Simulation summary

## orthorhombic Ti4GaSbO12 (101) surface (P21212)
r²SCAN results
surface energy: 1.27 J/m²

## triclinic TiNiSiO5 (P1)
r2SCAN+U results
density: 4.29 g/cm³
energy above competing phases: 37 meV/atom

## tetragonal Ga3Pt6NiLi2 (I4/mmm)
GGA-PBEsol results
formation energy: -0.64 eV per atom

## Ba2CuTe3 (P1)
r²SCAN results
net magnetic moment: 0.00 μB per atom

## Mn4Co8Si2AsP (P4/mmm), (102) surface
r²SCAN results
surface energy: 2.17 J/m²

## rhombohedral MgK4P2 (R-3m)
LAK results
net magnetic moment: 0.00 μB per atom

## InNbF8 (P-1)
r2SCAN+rVV10 results
computed least direct gap: 5.96 eV

## hexagonal Zn2MnHf (P63mc), compare: mixture
LDA against the same mixture relaxed again results
energy in LDA above the mixture of its competing phases: 109 meV per atom

## hexagonal calcium carbonate (P63/mmc)
r²SCAN results
net magnetic moment: 0.00 μB per atom

## tetragonal MgCu2O4 (I41/amd)
r²SCAN results
density: 4.55 g/cm³
energy above competing phases: 46 meV/atom
cohesive energy: 4.23 eV/atom

## trigonal CoBTe3 (P-3)
r2SCAN+rVV10 results
largest atomic moment: 0.99 μB
magnetisation: 0.00 T
size of the spin polarisation at Fermi level: 0.00 %
lead of parallel spins over the best other order: -19 meV per magnetic atom

## tetragonal ZnBeGe2Sb4 (I-42m)
r²SCAN results
computed band gap: 0.00 eV